First-principles data

## low-density amorphous InGaZnO4 (4.75 g/cm³), 11 non-hydroxyl O atoms (those within 4 Å of the defect) at interstitial H (charge +1; as a hydroxyl; nearest metals Ga at 2.5 Å, Ga at 2.7 Å, In at 2.8 Å, Ga at 3.3 Å and Ga at 3.9 Å)
DFT-r2SCAN results
remark: not checked against measurements; a learned potential made the glass; includes a lasting rearrangement of the glass; without the cell's charged background, about 0.2 eV higher per unit of positive charge
mean initial-state O 1s binding-energy shift (relative to the same atoms without the defect): -0.10 eV